DFT results

At the LAK on r2SCAN geometries level, an O atom (bonded to 2 Ga and 1 Zn; 2.96 Å from the defect) at interstitial H (charge -1; as H on metal; nearest metals Zn at 1.6 Å, In at 1.8 Å, In at 3.4 Å, In at 3.4 Å and Zn at 3.4 Å) in InGaZnO4 (amorphous, quench rate = 3 K/ps) (remark: such values missed their lab check; a learned potential made the glass; usually not the lowest form at this charge; includes a lasting rearrangement of the glass) shows a quadrupole coupling C_Q of ¹⁷O of -3.37 MHz.